## Sc4Te3Se3 [C2]
SCAN results
remark: doubtful: it includes the strain energy of another functional's geometry
mixing enthalpy with respect to R3̄c Sc₂Te₃ and R3̄c Sc₂Se₃: 37.37 meV/atom

## monoclinic ordered Sc₂Te₂.₅Se₀.₅ [C2]
GGA-PBEsol results
mixing enthalpy with respect to R3̄c Sc₂Te₃ and R3̄c Sc₂Se₃: 11.72 meV/atom